DFT results

cubic CaMnO₃ by LDA (remark: not the ground state) => magnetic moment per atom 0.58 Bohr magnetons per atom